First-principles data

r²SCAN+rVV10 predicts that the reaction C4H12NOSi* + H2O → C4H13NOSi + OH* at a full inhibitor layer of bis(dimethylamino)dimethylsilane (bound by SiMe2(NMe2)2 + H* → SiC4H12N* + C2H7N; 1.7 per nm²) on a-HfO2 (6.7 OH/nm²) (1.19 nm² periodic slab model) (remark: one patch of a glass that a learned potential made) has a bond distance of the new O-Hf bond in the final state of 2.00 Å.

r²SCAN+rVV10 predicts that the ligand transfer F* + Hacac → acac* + HF, which hands acac to a top Hf atom (originally bonded to 6 F) on HfF4 in the amorphous phase (in-plane supercell area: 1.39 nm2) (remark: one site of one small amorphous model) has a length of the O–Hf bond formed in the reaction, in the product geometry of 2.06 Å.